Relaxed structures from a DFT study of atomic H adsorbed on Mo(321) precovered with 7.2 Cl per nm²

They can include metastable forms and reference structures, such as a clean host or a free molecule. Learned potentials proposed many of the starting structures, and made any amorphous part.

A slab (Cl8HMo66), relaxed in rev-vdW-DF2 with the first 30 atoms held:
75
Lattice="9.9571 0 0 -1.9914 11.1768 0 0 0 22.5" pbc="T T F"
Mo 0 0 6
Mo 7.966 1.863 6
Mo 5.974 3.726 6
Mo 3.983 5.588 6
Mo 1.991 7.451 6
Mo 0 9.314 6
Mo 2.987 0.532 6.841
Mo 0.996 2.395 6.841
Mo 8.961 4.258 6.841
Mo 6.97 6.121 6.841
Mo 4.978 7.983 6.841
Mo 2.987 9.846 6.841
Mo 5.974 1.065 7.683
Mo 3.983 2.927 7.683
Mo 1.991 4.79 7.683
Mo 0 6.653 7.683
Mo 7.966 8.516 7.683
Mo 5.974 10.379 7.683
Mo 8.961 1.597 8.525
Mo 6.97 3.46 8.525
Mo 4.978 5.322 8.525
Mo 2.987 7.185 8.525
Mo 0.996 9.048 8.525
Mo -0.996 10.911 8.525
Mo 3.983 0.266 9.366
Mo 1.991 2.129 9.366
Mo 0 3.992 9.366
Mo 7.966 5.854 9.366
Mo 5.974 7.717 9.366
Mo 3.983 9.58 9.366
Mo 6.994 0.801 10.21
Mo 4.998 2.67 10.21
Mo 3.008 4.536 10.205
Mo 1.009 6.396 10.222
Mo -0.975 8.26 10.217
Mo 6.986 10.132 10.228
Mo 0.031 1.306 11.084
Mo 8.011 3.166 11.061
Mo 6.018 5.04 11.065
Mo 4.037 6.896 11.067
Mo 2.034 8.763 11.078
Mo 0.031 10.615 11.072
Mo 3.003 1.865 11.793
Mo 4.985 0 11.89
Mo 1.01 3.712 11.909
Mo -0.968 5.608 11.865
Mo 6.992 7.459 11.869
Mo 5.004 9.334 11.889
Mo 5.968 2.317 12.712
Mo 1.981 6.029 12.722
Mo 7.934 0.472 12.828
Mo 3.995 4.163 12.769
Mo 0.031 7.886 12.803
Mo 8.007 9.746 12.788
Mo 1.01 1.069 13.494
Mo 8.935 3.09 13.508
Mo 6.981 4.735 13.47
Mo 5.014 6.753 13.534
Mo 2.981 8.514 13.49
Mo 1.005 10.529 13.482
H 3.129 6.748 14.194
Mo 3.948 1.598 14.312
Mo 2.05 3.336 14.252
Mo 7.982 7.137 14.294
Mo 5.824 8.986 14.306
Mo -0.063 5.284 14.432
Mo 3.953 10.882 14.397
Cl 9.001 1.279 15.141
Cl 1.116 8.718 15.143
Cl 5.117 4.895 15.157
Cl 7.961 9.362 15.45
Cl 5.137 1.222 16.321
Cl 1.488 4.493 16.259
Cl 8.688 6.154 16.411
Cl 4.764 9.62 16.396

A slab (Cl8HMo66), relaxed in rev-vdW-DF2 with the first 30 atoms held:
75
Lattice="9.9571 0 0 -1.9914 11.1768 0 0 0 22.5" pbc="T T F"
Mo 0 0 6
Mo 7.966 1.863 6
Mo 5.974 3.726 6
Mo 3.983 5.588 6
Mo 1.991 7.451 6
Mo 0 9.314 6
Mo 2.987 0.532 6.841
Mo 0.996 2.395 6.841
Mo 8.961 4.258 6.841
Mo 6.97 6.121 6.841
Mo 4.978 7.983 6.841
Mo 2.987 9.846 6.841
Mo 5.974 1.065 7.683
Mo 3.983 2.927 7.683
Mo 1.991 4.79 7.683
Mo 0 6.653 7.683
Mo 7.966 8.516 7.683
Mo 5.974 10.379 7.683
Mo 8.961 1.597 8.525
Mo 6.97 3.46 8.525
Mo 4.978 5.322 8.525
Mo 2.987 7.185 8.525
Mo 0.996 9.048 8.525
Mo -0.996 10.911 8.525
Mo 3.983 0.266 9.366
Mo 1.991 2.129 9.366
Mo 0 3.992 9.366
Mo 7.966 5.854 9.366
Mo 5.974 7.717 9.366
Mo 3.983 9.58 9.366
Mo 6.978 0.816 10.223
Mo 5.001 2.665 10.206
Mo 3.001 4.537 10.232
Mo 1.018 6.389 10.207
Mo -0.981 8.261 10.227
Mo 6.997 10.118 10.203
Mo 0.043 1.304 11.059
Mo 8.002 3.177 11.079
Mo 6.02 5.029 11.066
Mo 4.019 6.902 11.071
Mo 2.031 8.756 11.059
Mo 0.038 10.633 11.077
Mo 4.989 0.021 11.863
Mo 2.996 1.863 11.895
Mo 1.007 3.737 11.858
Mo -0.985 5.587 11.905
Mo 6.99 7.468 11.856
Mo 4.989 9.309 11.861
Mo 7.975 0.449 12.703
Mo 3.991 4.18 12.709
Mo 0.005 7.908 12.706
Mo 5.943 2.328 12.829
Mo 1.97 6.047 12.821
Mo 7.947 9.774 12.807
Mo 0.995 1.202 13.501
Mo 8.962 2.885 13.471
Mo 6.965 4.949 13.512
Mo 4.988 6.625 13.466
Mo 2.982 8.665 13.492
Mo 0.998 10.351 13.477
Mo -0.003 5.306 14.336
Mo 5.934 9.041 14.309
Mo 3.968 10.838 14.336
Mo 3.996 1.577 14.366
Mo 1.915 3.405 14.357
Mo 7.907 7.155 14.383
Cl 7.04 3.091 15.109
Cl 3.08 6.82 15.11
Cl -0.913 10.546 15.136
H 5.309 10.3 15.517
Cl 3.663 3.316 16.074
Cl -0.273 7.01 16.076
Cl 0.505 3.893 16.319
Cl 4.933 0.405 16.372
Cl 6.654 7.982 16.361

A slab (Cl8HMo66), relaxed in rev-vdW-DF2 with the first 30 atoms held:
75
Lattice="9.9571 0 0 -1.9914 11.1768 0 0 0 22.5" pbc="T T F"
Mo 0 0 6
Mo 7.966 1.863 6
Mo 5.974 3.726 6
Mo 3.983 5.588 6
Mo 1.991 7.451 6
Mo 0 9.314 6
Mo 2.987 0.532 6.841
Mo 0.996 2.395 6.841
Mo 8.961 4.258 6.841
Mo 6.97 6.121 6.841
Mo 4.978 7.983 6.841
Mo 2.987 9.846 6.841
Mo 5.974 1.065 7.683
Mo 3.983 2.927 7.683
Mo 1.991 4.79 7.683
Mo 0 6.653 7.683
Mo 7.966 8.516 7.683
Mo 5.974 10.379 7.683
Mo 8.961 1.597 8.525
Mo 6.97 3.46 8.525
Mo 4.978 5.322 8.525
Mo 2.987 7.185 8.525
Mo 0.996 9.048 8.525
Mo -0.996 10.911 8.525
Mo 3.983 0.266 9.366
Mo 1.991 2.129 9.366
Mo 0 3.992 9.366
Mo 7.966 5.854 9.366
Mo 5.974 7.717 9.366
Mo 3.983 9.58 9.366
Mo 6.994 0.8 10.207
Mo 4.993 2.674 10.22
Mo 3.004 4.524 10.205
Mo 1.019 6.395 10.227
Mo -0.97 8.251 10.21
Mo 6.986 10.11 10.235
Mo 0.024 1.308 11.042
Mo 7.996 3.179 11.071
Mo 6 5.052 11.068
Mo 4.039 6.9 11.063
Mo 2.039 8.775 11.073
Mo 0.037 10.617 11.066
Mo 2.984 1.871 11.835
Mo -0.972 5.582 11.833
Mo 1.006 3.714 11.913
Mo 7.001 7.427 11.916
Mo 5.004 9.338 11.877
Mo 3.003 11.175 11.888
Mo 5.979 2.329 12.687
Mo 2.01 6.079 12.708
Mo 7.988 9.789 12.737
Mo 7.933 0.473 12.813
Mo 3.972 4.194 12.796
Mo 0.03 7.909 12.79
Mo 1.026 1.039 13.52
Mo 8.948 2.943 13.478
Mo 4.986 6.829 13.513
Mo 3.027 8.5 13.475
Mo 1.032 10.479 13.489
Mo 6.962 4.759 13.579
H 9.123 1.162 14.245
Mo 3.881 1.553 14.3
Mo 1.976 3.445 14.289
Mo -0.089 5.301 14.299
Mo 8.028 7.098 14.268
Mo 5.965 9.02 14.417
Mo 4.024 10.945 14.37
Cl 4.947 4.986 15.106
Cl 1.126 8.675 15.151
Cl 8.168 3.851 15.69
Cl 1.875 1.526 15.944
Cl 5.446 1.45 16.139
Cl 1.514 5.012 16.154
Cl 7.571 8.314 16.255
Cl 4.729 9.739 16.39

A slab (Cl8HMo66), relaxed in rev-vdW-DF2 with the first 30 atoms held:
75
Lattice="9.9571 0 0 -1.9914 11.1768 0 0 0 22.5" pbc="T T F"
Mo 0 0 6
Mo 7.966 1.863 6
Mo 5.974 3.726 6
Mo 3.983 5.588 6
Mo 1.991 7.451 6
Mo 0 9.314 6
Mo 2.987 0.532 6.841
Mo 0.996 2.395 6.841
Mo 8.961 4.258 6.841
Mo 6.97 6.121 6.841
Mo 4.978 7.983 6.841
Mo 2.987 9.846 6.841
Mo 5.974 1.065 7.683
Mo 3.983 2.927 7.683
Mo 1.991 4.79 7.683
Mo 0 6.653 7.683
Mo 7.966 8.516 7.683
Mo 5.974 10.379 7.683
Mo 8.961 1.597 8.525
Mo 6.97 3.46 8.525
Mo 4.978 5.322 8.525
Mo 2.987 7.185 8.525
Mo 0.996 9.048 8.525
Mo -0.996 10.911 8.525
Mo 3.983 0.266 9.366
Mo 1.991 2.129 9.366
Mo 0 3.992 9.366
Mo 7.966 5.854 9.366
Mo 5.974 7.717 9.366
Mo 3.983 9.58 9.366
Mo 6.99 0.807 10.211
Mo 5.001 2.668 10.202
Mo 2.996 4.532 10.226
Mo 1.016 6.399 10.217
Mo -0.977 8.27 10.226
Mo 6.995 10.117 10.215
Mo 0.053 1.305 11.071
Mo 8.012 3.181 11.068
Mo 6.02 5.032 11.052
Mo 4.023 6.896 11.072
Mo 2.024 8.749 11.077
Mo 0.034 10.62 11.084
Mo 5.003 0.004 11.798
Mo 3.008 1.859 11.899
Mo 1.008 3.741 11.871
Mo -0.981 5.596 11.873
Mo 7.001 7.47 11.876
Mo 4.986 9.304 11.9
Mo 7.942 0.451 12.719
Mo 3.991 4.167 12.715
Mo 5.975 2.335 12.778
Mo 2.026 6.006 12.808
Mo 0.049 7.883 12.79
Mo 7.943 9.763 12.827
Mo 1.009 1.201 13.53
Mo 8.964 2.912 13.485
Mo 6.964 4.912 13.497
Mo 4.977 6.622 13.464
Mo 2.999 8.665 13.492
Mo 1.016 10.374 13.494
H 9.078 1.161 14.206
Mo 4.036 1.478 14.25
Mo 0.033 5.267 14.298
Mo 7.813 7.125 14.305
Mo 3.952 10.903 14.319
Mo 1.935 3.415 14.427
Mo 5.953 9.011 14.394
Cl 3.125 6.804 15.119
Cl 7.027 3.124 15.152
Cl -0.897 10.552 15.16
Cl -0.011 7.475 15.476
Cl 3.498 2.643 16.258
Cl 5.189 10.561 16.306
Cl 0.723 4.267 16.414
Cl 6.722 7.718 16.393

A slab (Cl8HMo66), relaxed in rev-vdW-DF2 with the first 30 atoms held:
75
Lattice="9.9571 0 0 -1.9914 11.1768 0 0 0 22.5" pbc="T T F"
Mo 0 0 6
Mo 7.966 1.863 6
Mo 5.974 3.726 6
Mo 3.983 5.588 6
Mo 1.991 7.451 6
Mo 0 9.314 6
Mo 2.987 0.532 6.841
Mo 0.996 2.395 6.841
Mo 8.961 4.258 6.841
Mo 6.97 6.121 6.841
Mo 4.978 7.983 6.841
Mo 2.987 9.846 6.841
Mo 5.974 1.065 7.683
Mo 3.983 2.927 7.683
Mo 1.991 4.79 7.683
Mo 0 6.653 7.683
Mo 7.966 8.516 7.683
Mo 5.974 10.379 7.683
Mo 8.961 1.597 8.525
Mo 6.97 3.46 8.525
Mo 4.978 5.322 8.525
Mo 2.987 7.185 8.525
Mo 0.996 9.048 8.525
Mo -0.996 10.911 8.525
Mo 3.983 0.266 9.366
Mo 1.991 2.129 9.366
Mo 0 3.992 9.366
Mo 7.966 5.854 9.366
Mo 5.974 7.717 9.366
Mo 3.983 9.58 9.366
Mo 6.991 0.804 10.204
Mo 4.99 2.675 10.23
Mo 3.012 4.527 10.205
Mo 1.011 6.403 10.233
Mo -0.97 8.252 10.206
Mo 6.985 10.124 10.225
Mo 0.036 1.319 11.072
Mo 8.011 3.169 11.061
Mo 6.015 5.04 11.077
Mo 4.026 6.89 11.068
Mo 2.026 8.772 11.073
Mo 0.044 10.618 11.061
Mo 4.991 9.322 11.829
Mo 4.983 0.001 11.889
Mo 2.998 1.881 11.86
Mo 1.01 3.725 11.89
Mo -0.979 5.609 11.867
Mo 6.987 7.443 11.894
Mo 5.975 2.317 12.713
Mo 2.007 6.046 12.701
Mo 7.968 9.769 12.7
Mo 7.943 0.463 12.806
Mo 3.967 4.175 12.821
Mo -0.025 7.919 12.825
Mo 1.002 1.026 13.466
Mo 8.959 3.072 13.502
Mo 6.981 4.761 13.474
Mo 4.972 6.801 13.503
Mo 2.999 8.49 13.485
Mo 0.991 10.539 13.504
Mo 1.989 3.456 14.331
Mo 5.924 9.022 14.326
Mo 4.006 10.857 14.318
Mo 3.941 1.541 14.402
Mo -0.07 5.273 14.353
Mo 7.96 7.174 14.366
Cl 9.042 1.227 15.118
Cl 5.073 4.945 15.116
Cl 1.074 8.696 15.126
H 4.862 9.825 15.616
Cl 1.756 5.247 16.005
Cl 5.536 1.042 16.236
Cl 7.405 8.764 16.198
Cl 2.563 2.161 16.348
Cl 8.563 5.798 16.347
